First-principles data

## monoclinic zirconia (P2<sub>1</sub>/c), silicon-oxygen pair (Si<sub>Zr</sub>–O<sub>i</sub>), charge +1, spin 1/2, about C1 symmetry, nucleus: Zr with 7 O at 2.06 to 2.25 Å, 3.01 Å from the atom with the most spin
PBEsol on HSE06 geometries results
remark: the sign means little, as η is near 1
C<sub>Q</sub>(⁹¹Zr): -22.6 MHz